Task: estimate the LDA (VWN) result for Mn2S2TeSe in P2/m, #10 ((2+2) SL).
Answer: mean density of states in a window of roughly ±0.4 eV centred on EF 0.567 states/eV per atom, spin polarisation near the Fermi level -24.45 % and largest local spin magnetic moment μ_spin 2.689 μB

Task: estimate the PBE result for L12 Ni3Pt in Pm-3m, #221.
Answer: mean density of states in a window of roughly ±0.4 eV centred on EF 1.517 states/eV per atom, spin polarisation near the Fermi level -55.53 % and largest local spin magnetic moment μ_spin 0.719 μB

Q: What does PBE give for Cs2WBr3Cl3 in R3m, #160 ((1+1) SL) (remark: doubtful)?
A: The mean density of states in a window of roughly ±0.4 eV centred on EF is 0.817 states/eV per atom.

Task: estimate the PBEsol result for PdPtSi2 in Pmn21, #31 ((2+2) SL) (remark: doubtful: differences from other cells or methods may come from unequal k-meshes, smearings or other settings).
Answer: mean density of states in a window of roughly ±0.4 eV centred on EF 0.252 states/eV per atom

Q: What does WC give for Pt2GeSi in Pmn21, #31?
A: The mean density of states in a window of roughly ±0.4 eV centred on EF is 0.266 states/eV per atom.

Q: What does PBEsol give for MgCuO2 in P-6m2, #187?
A: The mean density of states in a window of roughly ±0.4 eV centred on EF is 0.414 states/eV per atom.

Q: What does PBEsol give for Ni2MnFe in P-6m2, #187 ((2+2) SL)?
A: The mean density of states in a window of roughly ±0.4 eV centred on EF is 1.347 states/eV per atom, the spin polarisation near the Fermi level is -9.41 % and the largest local spin magnetic moment μ_spin is 2.262 μB.

Task: estimate the rev-vdW-DF2 result for NbMoSSeTe2 in P3m1 (2 + 2 superlattice).
Answer: mean density of states in a window of roughly ±0.4 eV centred on EF 0.454 states/eV per atom, spin polarisation near the Fermi level -2.59 % and largest local spin magnetic moment μ_spin 0.151 μB

Q: What does SCAN give for AgCuAl in I4mm, #107?
A: The mean density of states in a window of roughly ±0.4 eV centred on EF is 0.228 states/eV per atom.

Q: What does PBEsol give for SrEuTl4 in P-6m2, #187 ((1+1) SL) (remark: doubtful)?
A: The mean density of states in a window of roughly ±0.4 eV centred on EF is 0.857 states/eV per atom and the spin polarisation near the Fermi level is 62.76 %.

Q: What does AM05 give for Sr2ScReO6 in Fm-3m, #225?
A: The mean density of states in a window of roughly ±0.4 eV centred on EF is 0.402 states/eV per atom.

Q: What does rSCAN give for Ti2TaNbCu4 in P4/mmm, #123 (remark: doubtful)?
A: The mean density of states in a window of roughly ±0.4 eV centred on EF is 0.947 states/eV per atom.

Q: What does BLYP give for Cu6PdRhN2 in P4/mmm (1 + 1 superlattice) (remark: doubtful)?
A: The mean density of states in a window of roughly ±0.4 eV centred on EF is 0.454 states/eV per atom.

Task: estimate the r2SCAN result for NbMoSSe3 in Pmm2.
Answer: mean density of states in a window of roughly ±0.4 eV centred on EF 0.419 states/eV per atom

Task: estimate the PBE result for ZrWSSe3 in P-3m1, #164 ((2+2) SL).
Answer: mean density of states in a window of roughly ±0.4 eV centred on EF 0.256 states/eV per atom

Task: estimate the SCAN result for δ2-MoN.
Answer: mean density of states in a window of roughly ±0.4 eV centred on EF 0.467 states/eV per atom